Calculated properties

SevenNet-l3i5 (machine-learned potential) run on Ga4N2PSb (Cm, no. 8) finished: bulk modulus = 45 GPa